DFT results

the reaction BH2OC(CH3)(CHC(CH3)(O))* → acac* + BH2* on Rh(211), acac: acetylacetonate / harmonic transition-state theory on optB88-vdW//rev-vdW-DF2 (remark: the same calculation in rev-vdW-DF2 missed its lab check on barriers; a lower, chelated state may have been missed) / log10 of the forward rate constant in s⁻¹ (200 °C) 3.6 / log10 of the forward rate constant in s⁻¹ (300 °C) 5.3 / log10 of the forward rate constant in s⁻¹ (400 °C) 6.5
the reaction N2O* → N2* + O* on Ir(111) precovered with 1.9 (EtCp) per nm², 1.61 nm² cell / harmonic transition-state theory on r2SCAN+rVV10//rev-vdW-DF2 (remark: the same calculation in rev-vdW-DF2 missed its lab check on clean surfaces' barriers; no saddle was found on the path) / log10 of the forward rate constant in s⁻¹ (200 °C) 13.0 / log10 of the forward rate constant in s⁻¹ (300 °C) 13.1 / log10 of the forward rate constant in s⁻¹ (400 °C) 13.1 / log10 of the backward rate constant in s⁻¹ (300 °C, per site at unit coverages) -5.7 / log10 of the reaction probability per collision from the gas (300 °C, if the layer doesn't block it) 0.0
dissociation of adsorbed CH3CH(CH3)OH into adsorbed CH3CH(CH3)O and H on O-precovered Ru(0001) (9.8 O atoms per nm²), in-plane cell area 1.02 nm² / harmonic transition-state theory on RPBE//rev-vdW-DF2 (remark: may be too fast, as any rise to the separated fragments isn't counted) / log10 of the forward rate constant in s⁻¹ (200 °C) 0.1 / log10 of the forward rate constant in s⁻¹ (300 °C) 2.3 / log10 of the forward rate constant in s⁻¹ (400 °C) 3.9
dissociation of adsorbed MoO2I2 into adsorbed MoO2I and I on B-precovered Mo(321) (16.2 B atoms per nm²), in-plane cell area 1.11 nm² / harmonic transition-state theory on rev-vdW-DF2 (remark: this method missed its lab check on clean surfaces' barriers; it may split as it lands; the search may have missed a lower arrangement of the layer; no saddle was found on the path; may be too fast, as any rise to the separated fragments isn't counted) / log10 of the forward rate constant in s⁻¹ (200 °C) 11.8 / log10 of the forward rate constant in s⁻¹ (300 °C) 12.2 / log10 of the forward rate constant in s⁻¹ (400 °C) 12.4